Computed values

Compound  Space group  System  Theory  Result
MgTe  P63mc  (10-10) surface, 3.9 Å film  PBE+D3  ionization energy 5.8 eV
Co3Pd  Pmm2  In substituting for Pd, 1 in 8  LDA  substitution energy 0.4 eV
trigonal Cs2F6Sn  P-3m1, No. 164  -  PBEsol  formation energy -2.8 eV/atom
orthorhombic CoCuGe2  Pmn21, No. 31  -  PBEsol  density of states within about 0.4 eV of the Fermi level 0.433 states/eV per atom
(10-10)-oriented trigonal CrMnTe2 surface  P-3m1, No. 164  14.2 Å thick  PBEsol  work function 4.6 eV
NiMoP2  P63/mmc  -  LDA  density of states within about 0.4 eV of the Fermi level 0.347 states/eV per atom
monoclinic Al3Ga2InSb6  Cm, No. 8  -  PBEsol  volume 30 Å³/atom
CoPtGeSi  Pmn21  (100) surface, 3.5 Å film  PBEsol  work function 4.7 eV